Simulation summary

Formula & Symmetry & Case & Method & Substitution energy E_sub [eV] \\
\hline
SrGa₂H₂ & P-3m1 & zirconium replacing strontium (Zr_Sr), 1 out of 8 & MACE-MPA-0 (machine-learned potential) & 2.39 \\